At the r²SCAN+rVV10 level, ScPSe2S2 [P-1, No. 2] shows an elastic constant C11 of 82.9 GPa, an elastic constant C12 of 5.7 GPa, an elastic constant C13 of 10.7 GPa, an elastic constant C22 of 58.4 GPa, an elastic constant C23 of 5.0 GPa and an elastic constant C33 of 24.8 GPa. According to r²SCAN+rVV10, CuTeSe4 [P2/c, No. 13] has an elastic constant C11 of 46.8 GPa, an elastic constant C12 of 22.8 GPa, an elastic constant C13 of 29.6 GPa, an elastic constant C22 of 64.7 GPa, an elastic constant C23 of 27.7 GPa and an elastic constant C33 of 52.5 GPa. According to r²SCAN+rVV10, C12H34Gd2N2O26P4 [P-1] has an elastic constant C11 of 50.3 GPa, an elastic constant C12 of 22.0 GPa, an elastic constant C13 of 25.7 GPa, an elastic constant C22 of 63.1 GPa, an elastic constant C23 of 18.3 GPa and an elastic constant C33 of 47.9 GPa. At the r2SCAN level, ScNi2Si2 [P4/nmm, No. 129] shows an elastic constant C11 of 249 GPa, an elastic constant C12 of 82.5 GPa, an elastic constant C13 of 141 GPa, an elastic constant C33 of 228 GPa, an elastic constant C44 of 79.6 GPa and an elastic constant C66 of 57.5 GPa. At the r2SCAN level, Ce2Ir7 [R-3m, No. 166] shows an elastic constant C11 of 365 GPa, an elastic constant C12 of 193 GPa, an elastic constant C13 of 144 GPa, an elastic constant C33 of 417 GPa, an elastic constant C44 of 70.2 GPa and an elastic constant C14 of 17.4 GPa. According to r²SCAN+rVV10, SrCl2·2H2O [C2/c, No. 15] has an elastic constant C11 of 35.8 GPa, an elastic constant C12 of 22.8 GPa, an elastic constant C13 of 29.7 GPa, an elastic constant C22 of 60.1 GPa, an elastic constant C23 of 31.0 GPa and an elastic constant C33 of 70.2 GPa. According to r²SCAN+U, ZnNiSnO4 [Imma, No. 74] has an elastic constant C11 of 239 GPa, an elastic constant C12 of 100 GPa, an elastic constant C13 of 133 GPa, an elastic constant C22 of 324 GPa, an elastic constant C23 of 135 GPa and an elastic constant C33 of 229 GPa. According to r²SCAN+rVV10, SiSeS [Cmmm, No. 65] has an elastic constant C11 of 18.7 GPa, an elastic constant C12 of 12.4 GPa, an elastic constant C13 of 5.3 GPa, an elastic constant C22 of 15.8 GPa, an elastic constant C23 of 3.0 GPa and an elastic constant C33 of 144 GPa. At the r2SCAN level, Ti3Zn4Ga2 [C2/m, No. 12] shows an elastic constant C46 of 3.0 GPa. According to r²SCAN+U, FeTi5(PO4)6 [P1, No. 1] has an elastic constant C45 of -7.8 GPa, an elastic constant C46 of -3.9 GPa and an elastic constant C56 of 7.8 GPa. At the r2SCAN level, Ba2Fe2Ge2N [C2/m, No. 12] shows an elastic constant C46 of 5.5 GPa. At the r2SCAN level, SrCaAu4 [Immm] shows an elastic constant C44 of 18.4 GPa, an elastic constant C55 of 16.7 GPa and an elastic constant C66 of 25.1 GPa.